Simulation summary

* ZrTiPd2Sn2 in Pm: r²SCAN electron mass (at 2° from the normal to the ab plane) 0.76 m_e, electron mass (along b) 0.79 m_e, electron mass (at 2° from a) 0.81 m_e
* Li2CrO3 in C2/c: r2SCAN+U electron mass (along c) 3.0 m_e, electron mass (along b) 38 m_e
* CsRb3Te2 in P-4m2: r2SCAN+rVV10 electron mass (in the ab plane) 0.32 m_e, electron mass (along c) 0.33 m_e
* CsRbK₂V₂O₇ in No. 12: r²SCAN electron mass (at 16° from [101]) 3.2 m_e, electron mass (at 6° from [10−1]) 4.5 m_e, electron mass (along b) 4.9 m_e
* Cs3Sr2Br4Cl3 in Imm2: r2SCAN+rVV10 electron mass (along c) 0.39 m_e, electron mass (along a) 0.40 m_e, electron mass (along b) 0.45 m_e
* WO(PO₄) in No. 70: r2SCAN+U electron mass (along b) 0.75 m_e, electron mass (along a) 1.6 m_e, electron mass (along c) 22 m_e
* ZrZnPN in No. 166: r²SCAN electron mass (in the ab plane) 0.57 m_e, electron mass (along c) 3.3 m_e
* La2OSe2 in Cmc21: r2SCAN+rVV10 electron mass (along a) 0.46 m_e, electron mass (along b) 0.83 m_e, electron mass (along c) 0.84 m_e
* La₄FeOS₆ in No. 8: r²SCAN electron mass (at 16° from [10−1]) 5.2 m_e, electron mass (along b) 7.7 m_e, electron mass (at 28° from [101]) 42 m_e
* KCuC₂ in No. 131: r²SCAN electron mass (in the ab plane) 0.41 m_e, electron mass (along c) 0.46 m_e
* BaHI₂ in No. 12: r2SCAN+rVV10 electron mass (along b) 0.51 m_e, electron mass (at 9° from a) 0.75 m_e, electron mass (at 9° from the normal to the ab plane) 1.6 m_e
* Ba₂NbO₃N in No. 71: r²SCAN electron mass (along b) 0.16 m_e, electron mass (along a) 0.27 m_e
* Cs3(B12H12)At in R-3m: r²SCAN electron mass (in the ab plane) 0.37 m_e, electron mass (along c) 0.48 m_e
* LiCuMnCl₆ in No. 102: r2SCAN+U electron mass (in the ab plane) 4.2 m_e, electron mass (along c) 2.1 m_e
* MgNbF₆ in No. 12: r²SCAN electron mass (along b) 8.9 m_e, electron mass (at 8° from c) 11 m_e
* CsBiCuBr₆ in No. 1: r2SCAN+rVV10 electron mass (at 26° from [01−1]) 3.0 m_e, electron mass (at 16° from the normal to the bc plane) 6.1 m_e, electron mass (at 18° from [011]) 28 m_e
* Ba₂UPuS₆ in No. 14: r2SCAN+rVV10 electron mass (at 19° from the normal to the ab plane) 1.6 m_e, electron mass (along b) 3.2 m_e, electron mass (at 19° from a) 4.3 m_e
* NaGa₃O₂F₆ in No. 164: r²SCAN electron mass (in the ab plane) 0.45 m_e, electron mass (along c) 0.70 m_e
* LiTlSnBr₆ in No. 163: r2SCAN+rVV10 electron mass (in the ab plane) 1.6 m_e, electron mass (along c) 0.99 m_e
* Ca2TiSnSi2O10 in P-1: r²SCAN electron mass (along a) 1.8 m_e
* γ-yttrium disilicate in No. 14: r²SCAN electron mass (at 18° from a) 0.53 m_e, electron mass (along b) 0.57 m_e, electron mass (at 18° from the normal to the ab plane) 0.58 m_e
* C₃₀H₃₈N₆O₄ in No. 2: r2SCAN+rVV10 electron mass (at 2° from a) 6.5 m_e, electron mass (at 6° from the normal to the ac plane) 49 m_e
* CsKRe₂O₈ in No. 166: r²SCAN electron mass (in the ab plane) 6.6 m_e, electron mass (along c) 4.0 m_e
* BiCuSe₂ in No. 62: r2SCAN+rVV10 electron mass (along a) 0.29 m_e, electron mass (along c) 0.67 m_e, electron mass (along b) 0.68 m_e
* Ac₂NHTe in No. 119: r²SCAN electron mass (in the ab plane) 0.53 m_e, electron mass (along c) 0.81 m_e
* Na₂LiPaS₄ in No. 10: r²SCAN electron mass (along b) 4.2 m_e, electron mass (along [101]) 10 m_e
* SrVSeO₆ in No. 163: r²SCAN electron mass (in the ab plane) 5.5 m_e, electron mass (along c) 44 m_e
* InSeI in P3m1: r2SCAN+rVV10 electron mass (in the ab plane) 0.36 m_e, electron mass (along c) 0.90 m_e
* CaPd₂F₈ in No. 12: r²SCAN electron mass (at 2° from c) 1.1 m_e, electron mass (at 2° from the normal to the bc plane) 32 m_e
* Ba₃NiGe₂O₈ in No. 164: r2SCAN+U electron mass (in the ab plane) 4.3 m_e
* LaRhSbO6 in P312: r²SCAN electron mass (in the ab plane) 6.5 m_e, electron mass (along c) 9.5 m_e
* ZnNi₄O₅ in No. 12: r2SCAN+U electron mass (at 16° from the normal to the bc plane) 0.31 m_e, electron mass (along b) 0.31 m_e, electron mass (at 16° from c) 0.31 m_e